Simulation summary

formula, space group, case, theory, remark, energy of the lowest plasmon for the best-conducting or the mean polarisation [eV]
dichromium carbide, P3̄1m, "wavelength: 633, thickness: 10", "PBEsol, for the best-conducting or the mean polarisation", above a zero of ε1 at 4.63 eV that is too damped to count, 11.07
Nb₂Te, C2/m, -, "r²SCAN, for the best-conducting or the mean polarisation", above a zero of ε1 at 0.61 eV that is too damped to count, 20.00
A15 SnZr₃, -, -, "r²SCAN, for the best-conducting or the mean polarisation", above a zero of ε1 at 2.60 eV that is too damped to count, 16.03
InPd₂Te, P6̄m2, -, "r²SCAN, for the best-conducting or the mean polarisation", above a zero of ε1 at 1.54 eV that is too damped to count, 9.23
SnAc₃Se₂, P3̄m1, -, "r²SCAN+rVV10, for the best-conducting or the mean polarisation", above a zero of ε1 at 1.11 eV that is too damped to count, 11.53
Sn₅SbTe₄, I4/mmm, -, "r²SCAN, for the best-conducting or the mean polarisation", above a zero of ε1 at 0.40 eV that is too damped to count, 14.75
NbTi₂O₆, P3̄1m, -, "r²SCAN, for the best-conducting or the mean polarisation", -, 1.29
InLa₂Ge₂, P4/mbm, -, "r²SCAN, for the best-conducting or the mean polarisation", above a zero of ε1 at 0.83 eV that is too damped to count, 13.67
koutekite (Cu₅As₂), -, -, "r²SCAN, for the best-conducting or the mean polarisation", above a zero of ε1 at 1.52 eV that is too damped to count, 17.37
Fe₂Zr₃Si₃, Cmcm, -, "r²SCAN, for the best-conducting or the mean polarisation", above a zero of ε1 at 0.22 eV that is too damped to count, 18.24
Cr₃K₂Te₆, C2/m, -, "r²SCAN+rVV10, for the best-conducting or the mean polarisation", -, 0.97
MnP-type nickel monosilicide, Pnma, -, "r²SCAN, for the best-conducting or the mean polarisation", above a zero of ε1 at 1.29 eV that is too damped to count, 20.93